r²SCAN predicts that SmNiIn (P-62m) has a density of 8.64 g/cm³, an energy above competing phases of 3 meV/atom and a states at Fermi level of 0.94 per eV per atom.

r²SCAN gives interstitial Li in Ba4(CN2)N2 (Pnma) (remark: may include the filling of a band) a voltage for one added Li atom of -1.09 V.

r²SCAN gives Mn2CoSn3 (No. 65) an energy of the cheapest swap of two unlike atoms of 0.31 eV.

r²SCAN predicts that the Va_Cu (q = 0) defect in CuHg2BSe4 (No. 82) has a change of the net moment by a vacancy of 0.00 μB.